First-principles data

PBE gives orthorhombic MnP (+3% strain along [010], no Poisson relaxation) (remark: doubtful) a total energy per atom referenced to zero strain of 6.753 meV atom⁻¹.
r2SCAN gives Ca2MgOsO6 in Fm-3m, no. 225 a magnetization M of 0.20 μB/atom.
SevenNet-0 (machine-learned potential) gives Ge2VAsS5 in P3m1 (remark: doubtful: it includes the strain energy of another functional's geometry) a heat of formation of -0.27 eV/atom.
PBE gives SrCaHfMnO6 in Pmmm, no. 47 (remark: doubtful) a density of states within about 0.2 eV of the Fermi energy of 0.047 states/eV per atom and an electron spin polarization in an energy window around EF of 99.01 %.
GFN1-xTB (tight binding) gives hcp Sn a relative energy ΔE (β-Sn structure = 0) of -547.5 meV atom⁻¹.
HSE06@PBE predicts that Al2PAs in R3m, no. 160 has a calculated direct band gap of 2.989 eV.
PBE+D4 gives CdZn2O3 in Imm2, no. 44 an average volume per atom of 13.5 A^3/atom.
PBEsol predicts that PdSe in P6_3mc, no. 186 has a heat of formation of -0.08 eV/atom.
PBE gives Zr8O13 in R-3 a heat of formation of -3.11 eV/atom.
vdW-DF-cx gives InGaTe2 in P-6m2, no. 187 an arithmetic mean of the Voigt and Reuss shear moduli of 16.57 GPa, an E_VRH of 41.92 GPa, a second-order elastic constant C11 of 66.24 GPa, a second-order elastic constant C12 of 23.09 GPa and a second-order elastic constant C13 of 14.27 GPa.
PBE gives Sc3In2N5 in I4/mmm (-3% biaxial strain in the (001) plane, other dimensions held) a calculated direct band gap of 0.310 eV.
HSE06@PBE gives AlB2N3 in Imm2, no. 44 (applied [010]–[001] shear of +1.5%) a calculated direct band gap of 4.726 eV.
PET-OMat-S (machine-learned potential) gives SiSn in R3m, no. 160 an average volume per atom of 27.9 A^3/atom.
PBEsol gives Na2FeCdAs2 in P-4m2, no. 115 (collinear AFM, moments changing sign from one (001) plane to the next) a density of states within about 0.4 eV of the Fermi energy of 0.625 states/eV per atom, a largest atomic spin magnetic moment of 2.899 μ_B and an energy relative to the ferromagnetically initialized state of -37.97 meV per Fe atom.
PBEsol predicts that HfZrN2 in P-6m2, no. 187 (25% unlike-species pairs, P-6m2 ordering) has a unit cell dimension a of 3.142 Å, a c-axis length of 21.65 Å, a mass density of 10.69 g/cm^3 and a ⟨dNN⟩ of 2.256 Å.
MACE-MPA-0 (machine-learned potential) predicts that Ag2TaNbO6 in R3 has a bulk elastic modulus of 123 GPa.